Simulation summary

When trirutile O6V2W is calculated with PBEsol+DMFT, the long-time d-shell moment in the paramagnet (maximum over sites) is 1.840 μ_B and the highest instantaneous on-site magnetic moment of the d electrons is 2.125 μ_B. When Fe2VW (P4/mmm, No. 123) is calculated with PBEsol+DMFT, the long-time d-shell moment in the paramagnet (maximum over sites) is 0.224 μ_B, the highest instantaneous on-site magnetic moment of the d electrons is 1.801 μ_B and the quasiparticle mass enhancement is 1.348. When substitutional copper on the germanium site (Cu_Ge) in CaIrO3-type magnesium metagermanate (1-in-6 replacement) is calculated with PBEsol+DMFT, the long-time d-shell moment in the paramagnet (maximum over sites) is 0.312 μ_B and the highest instantaneous on-site magnetic moment of the d electrons is 0.962 μ_B. When Cl substituting for Se in Cu2PdGeSe4 (I-42m) (1 in 16) is calculated with PBEsol+DMFT, the long-time d-shell moment in the paramagnet (maximum over sites) is 0.156 μ_B and the highest instantaneous on-site magnetic moment of the d electrons is 0.839 μ_B.